DFT results

Within RPBE//rev-vdW-DF2, the step from cyclo[CH(O)CHCHCHCH]* and O* (initial state) to cyclo[CCHCH(O)CHCH]* and OH* (final state) on the Ir(100) facet (remark: not checked against measurements) is found to have a reaction energy at infinite separation of the adsorbed species of 0.33 eV. Within DFT-HSE06, Pd2In (Pnma, #62) (remark: not checked against measurements) is found to have a combined area of the spin-up and spin-down Fermi surfaces of 23.6 Å⁻², a ⟨v_F⟩ of 8.74 ×10⁵ m/s and a Fermi-level DOS per atom of 0.329 states/(eV atom). Within RPBE//rev-vdW-DF2, the reaction SiH3CH3* → SiH2CH3* + H* on Si-terminated MnP-type RhSi(011) (axes b < a < c) precovered with 8.8 CH3 per nm² (1.58 nm² cell) (remark: the layer has a lower arrangement that the search missed; the barrier may be too high, as the path starts above the reactants' lowest state; counts from the reactant's rearranged layer; the top may be too high, as its layer is in a higher form than the reactant's; the search may have missed a lower arrangement of the layer; it binds differently on the clean surface) is found to have an E_TS(covered) − E_TS(clean), both relative to the gas phase of 2.12 eV. Within DD-r2SCAN, In on Ga's site next to a vacancy of Ga in wurtzite GaN (P63mc) (net spin 2 μB at charge -1 and 1 μB at charge -2, in a metastable form at charge -2) (remark: such values missed their lab check) is found to have a vertical photoluminescence energy for electron capture at charge -1 of 0.89 eV, a vertical photoionisation energy for electron release from charge state -2 of 2.11 eV, a vertical emission energy for radiative hole capture at charge state -2 of 1.58 eV and an E_opt (vertical), hole photoionization to the valence band from charge -1 of 2.80 eV. the aqueous oxidation of the Si-H bond of Si(OSiH3)2(SiH3)-H (a cluster model of silicon's native oxide) by H2O2 with NH3 (3 further explicit waters, etchant at 1 mol/L, its parts already together, multistep oxidation) was studied in ωB97M-V/SMD//B3LYP-D4 (remark: this method missed its lab check; probably too high, as this functional overestimates saddles with a long O-O bond), where its gas-phase ΔE_el part of the activation Gibbs energy at 25 °C equals 34.1 kJ/mol, its implicit solvation term in ΔG‡ (25 °C) equals -22.5 kJ/mol, its ZPE correction to the activation free energy at 25 °C equals 8.4 kJ/mol, its thermal enthalpy contribution to ΔG‡ at 25 °C equals -3.1 kJ/mol and its entropic component of the activation free energy (−TΔS, 25 °C) equals 65.9 kJ/mol. Within rev-vdW-DF2, an ordered monolayer of the carboxylic acid C13H26O2 (R-COOH → RCOO* + H*, R = dodecyl, H* on a surface anion) on bare rutile GeO2(110) (2.8 molecules per nm², 1 per cell) (remark: sensitive to the slab's thickness) is found to have a number of gauche torsions along the tails, N_g of 0 per cell, a mean count of surface attachment bonds of 2 per molecule and an average length of the bonds between the molecule's oxygen and surface germanium of 2.02 Å. Within r2SCAN on HSE06 geometries, the Te(As)–Va(Ga) pair in zinc-blende GaAs (charge 0, spin 1, about C3v symmetry, nucleus: As with 4 Ga at 2.45 to 2.47 Å, 4.11 Å from the atom with the most spin, mean of 3 alike) (remark: the ground state is unsure; probably depends on the cell's size; the isotropic part lacks core polarization; in a test radical the isotropic part was over 25% off the all-electron value) is found to have a Fermi contact hyperfine constant of ⁷⁵As of 6.28 MHz and an axial component T of the As-75 hyperfine tensor (A∥ = a_iso + 2T) of 6.32 MHz. monoclinic (P21/c) ZrO2 with La on 3.12% of the cation sites, Sc on 3.12% of the cation sites and compensating vacancies on 1.56% of the O sites (stress-free, one quasi-random Zr30LaScO63 cell) was studied in r2SCAN+rVV10 (remark: not checked against measurements), where its shortest edge length of the pseudo-cubic unit cell equals 5.138 Å, its intermediate axis length of the pseudocubic unit cell equals 5.242 Å and its longest edge of the pseudocubic cell equals 5.301 Å. Within DFT-HSE06, the Mo(Ga) defect in monoclinic Ga2O3 (charge +2, spin 1/2, on the Ga site with 6 O at a mean 2.00 Å, about Cs symmetry, nucleus: Ga with 4 O at 1.81 to 1.89 Å, 3.37 Å from the atom with the most spin, mean of 2 alike) (remark: the isotropic part lacks core polarization) is found to have a ⁶⁹Ga principal hyperfine coupling constant (smallest in magnitude) of 63.3 MHz, a middle principal value of A(⁶⁹Ga) by magnitude of 63.7 MHz and a ⁶⁹Ga principal hyperfine coupling constant (largest in magnitude) of 74.8 MHz. An O atom (bonded to 4 In; 3.37 Å from the defect) at an O vacancy holding two H (charge 0; as two H on metals; the missing O was bonded to 2 In and 1 Zn; nearest metals Zn at 2.0 Å, In at 2.2 Å, In at 2.5 Å, Zn at 2.7 Å and In at 3.5 Å) in amorphous indium-zinc oxide (5:1 In:Zn) was studied in DFT-r2SCAN (remark: such values missed their lab check; a learned potential made the glass; includes a lasting rearrangement of the glass), where its oxygen-17 quadrupolar coupling C_Q equals -4.50 MHz and its asymmetry parameter η of the electric field gradient tensor equals 0.11. An F atom (in F5Mo; bonded to Mo; F-Mo 1.81 Å; one of 3 alike) of reacted MoF6 (split into F5Mo (on Hf and O) and F (on Hf)) on F-terminated monoclinic HfO2(001) (7.6 bridging F/nm²) (coverage 0.95 per nm²) was studied in HSE06 ΔSCF on r2SCAN+rVV10 geometries (remark: not checked against measurements; one of several forms of this termination; the surface is metastable, as it has a lower form; other products may be lower; less sure, as electrons probably drifted into a level that the hole pulls down), where its F 1s BE shift (reference: F attached to Mo in MoF6 vapor) equals -1.44 eV. The etch step (*Si)GeH3 + *Ge-H → *Si + *Ge + GeH4(g) (GeH4 leaving, with a neighbour's H; once the site has reacted with 2 H2) on Si0.5Ge0.5(100)-(2×1):H (one H per dimer atom) (at the Ge that starts bonded to H at 1.53, H at 1.53, H at 1.54 and Si at 2.40 Å, whose 2.40 Å bond breaks, 1.22 nm² cell) was studied in HSE06-D3(BJ)//r2SCAN+rVV10 with a ωB97M-V cluster correction (remark: not checked against measurements; may include the relief of strain in an etched pit; one random arrangement of the alloy), where its reaction energy to the adsorbed final state, before desorption equals 1.46 eV. Within DFT-r2SCAN, an In atom (bonded to 5 O at 2.11 to 2.17 Å) in amorphous InGaZnO_x (In/Ga/Zn molar ratio 10/1/1) (defect-free, quenched sample 6) (remark: such values missed their lab check, which had only other elements; a learned potential made the glass) is found to have a nuclear quadrupole interaction constant C_Q(¹¹⁵In) of 251 MHz and an asymmetry parameter η of the electric field gradient tensor of 0.25. Within DFT-r2SCAN, O vacancy near the amorphous La2O3/amorphous HfO2 interface (2.3 Å into the amorphous La2O3 from interface 1, at a site bonded to 4 La, Fermi level at the VBM of amorphous La2O3, against O2 molecules) (remark: one site in one model; not checked against measurements) is found to have a defect formation energy in charge state -1 of 9.50 eV. Within PBE0-D3(BJ)//ωB97X-D3(BJ), the gas-phase ligand exchange Mo(N(CH3)2)4 + Al(CH3)3 → Mo(N(CH3)2)3(CH3) + Al(N(CH3)2)(CH3)2 (remark: not checked against measurements; a ground state's spin is unsure) is found to have a molar reaction enthalpy Δ_rH at T = 298 K of 6.8 kJ/mol. Within r2SCAN ΔSCF, an O atom (neighbours In at 2.12 Å (which has 5 O), In at 2.22 Å (6 O), In at 2.26 Å (6 O), In at 2.26 Å (6 O); 2.33 Å from the defect) at an O vacancy (charge +2; the missing O was bonded to 2 In and 1 Ga; nearest metals Ga at 2.3 Å, In at 2.5 Å, In at 2.5 Å, Ga at 2.6 Å and In at 2.9 Å) in amorphous indium-gallium oxide (3:1 In:Ga) (remark: not checked against measurements; a learned potential made the glass; without the cell's charged background, about 0.2 eV higher per unit of positive charge) is found to have a XPS chemical shift ΔE_b of the O 1s level relative to its mean in the defect-free film of 0.58 eV. Within RPBE, diffusion of the interstitial O along the coincidence interface of Al3Sc(111) with Si-terminated 3C-SiC(111) (matched at 4:13 surface cells, rotated by 13.9°, SiC strained by 4.1% and 4.1%) (remark: the same calculation in r2SCAN missed its lab check; an idealized interface) is found to have a migration energy along [10-1] of 1.57 eV, a migration energy along [-12-1] of 1.57 eV, a lowest-direction migration energy relative to bulk of 1.05 eV and a migration barrier in the easiest direction minus the bulk's, plus the segregation energy of -0.23 eV. Within r2SCAN-D4//ωB97X-D3(BJ), the metathesis reaction WH2Br3 + AlH3 → WH3Br2 + AlH2Br in the gas phase (remark: not checked against measurements; the saddle lies below the separated products; strong spin-orbit coupling is left out) is found to have a ΔH‡ (298 K, doublet path, vs. separated reactants) of -110.8 kJ/mol. P-for-Si substitution at the (101) twin boundary of MnP-structure NiSi (0.99 solute atoms per nm²) was studied in LAK + Landauer transport (remark: the same calculation in r2SCAN missed its lab check on pure metals' clean boundaries; a lower structure may exist; may not be converged), where its excess specific resistance relative to the clean boundary equals -0.030 fΩ m², its RA product equals 1.72 fΩ m², its mean electron reflection probability equals 51.5 % and its Landauer conductance divided by cross-sectional area equals 0.2997 ×10¹⁵ S/m². Within PBEsol (partly with r2SCAN force constants) + T-matrix and Boltzmann transport, the Na(C) defect in 3C-SiC (F-43m, #216) (charge +2, 1 unpaired electron, Na relaxed off the site, no free-carrier scattering) (remark: the same calculation in r2SCAN missed its lab check on dopants that give free carriers; the defect's scattering is probably a little low; leaves out scattering by the defect's spin or reorientation; from a small supercell, whose images affect the defect strongly; rough, as an atom is too loosely held to be harmonic) is found to have a 300 K lattice thermal conductivity at a defect density of 1E17 cm-3 of 480 W/(m K), a lattice thermal conductivity at 300 K for a defect concentration of 1 × 10¹⁸ cm⁻³ of 459 W/(m K), a k_L (300 K, defect conc. 1e19 cm⁻³) of 350 W/(m K) and a lattice thermal conductivity (LTC) with 1 × 10^20 defects/cm^3 at T = 300 K of 164 W/(m K). Within DFT-r2SCAN, ZnO (P6_3mc, #186) (wurtzite structure, in compression along [2-1-10], other stresses relaxed) (remark: past the first instability in r2SCAN) is found to have a [0001] lateral strain at a longitudinal compressive strain of 14% of 3.1 %, a [0001] lateral strain at a longitudinal compressive strain of 16% of 3.5 %, a [0001] lateral strain at a longitudinal compressive strain of 18% of 3.7 %, a [0001] lateral strain at a longitudinal compressive strain of 20% of 4.0 %, a [0001] lateral strain at a longitudinal compressive strain of 22% of 4.3 % and a [0001] lateral strain at a longitudinal compressive strain of 24% of 4.7 %. An In atom (with a share of the trapped electrons; neighbours O at 2.13, 2.18, 2.24 and 2.39 Å; nearest metal Ga at 2.73 Å; 1.68 Å from the defect) at an O vacancy (charge 0; the missing O was bonded to 2 In and 1 Ga; nearest metals Ga at 1.5 Å, In at 1.7 Å, In at 2.2 Å, Ga at 3.3 Å and Ga at 3.5 Å) in amorphous InGaZnO_x (In/Ga/Zn molar ratio 1/1/2) was studied in DFT-r2SCAN (remark: such values missed their lab check, which had only other elements; a learned potential made the glass), where its nuclear quadrupole interaction constant C_Q(¹¹⁵In) equals -233 MHz and its asymmetry parameter η of the electric field gradient tensor equals 0.25. The Ti(i) defect in Ga7AlAs8 (F-43m, #216) (an ordered alloy) was studied in DFT-r2SCAN, where its titanium Bader net charge at a total defect charge of +2 equals 1.27 e and its titanium Bader net charge at a total defect charge of +1 equals 1.11 e. HI* dissociation to H* + I* on Al-terminated ZrAl3(110) (D0₂₃ structure) was studied in harmonic transition-state theory on rev-vdW-DF2 (remark: this method missed its lab check on barriers), where its log10 of the rate constant of the forward reaction in s⁻¹ at 200 °C equals 12.3, its log10 of the rate constant of the forward reaction in s⁻¹ at 300 °C equals 12.3, its log10 of the rate constant of the forward reaction in s⁻¹ at 400 °C equals 12.3, its log10 of the backward rate constant in site⁻¹ s⁻¹ at 300 °C and unit coverages equals -3.2 and its log10 of the reactive sticking probability at 300 °C equals 0.0.